Within r2SCAN, Ca2AgAl (space group P4/mmm, no. 123) is found to have a hyperbolic bandwidth of 0.00 eV and a mean interband ε″ (800–2500 nm) of 13. Within r2SCAN, SrAuIn2 (space group P2_1/m, no. 11) is found to have a hyperbolic bandwidth of 0.00 eV and a mean interband ε″ (800–2500 nm) of 32. TiPd6Cu (space group P4/mmm, no. 123) was studied in r2SCAN, where its hyperbolic bandwidth equals 0.00 eV and its mean interband ε″ (800–2500 nm) equals 43. Within r2SCAN, Ca3Mg7Pd4 (space group C2/m, no. 12) is found to have a hyperbolic bandwidth of 0.00 eV and a mean interband ε″ (800–2500 nm) of 46. Sr4Pd3Pt (space group Pmm2) was studied in r2SCAN, where its hyperbolic bandwidth equals 0.00 eV and its mean interband ε″ (800–2500 nm) equals 26. Sc2CuSn6 (space group Cmmm, no. 65) was studied in r2SCAN, where its hyperbolic bandwidth equals 0.00 eV and its mean interband ε″ (800–2500 nm) equals 57. Within r²SCAN+rVV10, La6PSe5 (space group C2/m, no. 12) is found to have a hyperbolic bandwidth of 0.00 eV and a mean interband ε″ (800–2500 nm) of 5.3. Within r2SCAN, CsRbAlF6 (space group P3m1) is found to have a hyperbolic bandwidth of 0.08 eV and a mean interband ε″ (800–2500 nm) of 2.2. SrIrZnGa (space group R3m) was studied in r2SCAN, where its hyperbolic bandwidth equals 0.00 eV and its mean interband ε″ (800–2500 nm) equals 23. Sr3Sn4Sb (space group I4/mcm, no. 140) was studied in r2SCAN, where its hyperbolic bandwidth equals 0.00 eV and its mean interband ε″ (800–2500 nm) equals 21. Mg2Ag2Al (space group C2/c) was studied in r2SCAN, where its hyperbolic bandwidth equals 0.00 eV and its mean interband ε″ (800–2500 nm) equals 27. La6ScZn5 (space group Cmmm, no. 65) was studied in r2SCAN, where its hyperbolic bandwidth equals 0.00 eV and its mean interband ε″ (800–2500 nm) equals 45. LaRu2PdGa4 (space group R-3m) was studied in r2SCAN, where its hyperbolic bandwidth equals 0.00 eV and its mean interband ε″ (800–2500 nm) equals 31. Ca2MgPd3 (space group R-3m) was studied in r2SCAN, where its hyperbolic bandwidth equals 0.00 eV and its mean interband ε″ (800–2500 nm) equals 36. Within r2SCAN, Ba3Pd3Al (space group Cmcm) is found to have a hyperbolic bandwidth of 0.00 eV and a mean interband ε″ (800–2500 nm) of 34. Within r2SCAN, YFeNi4 (space group Cmmm, no. 65) is found to have a hyperbolic bandwidth of 0.00 eV and a mean interband ε″ (800–2500 nm) of 49.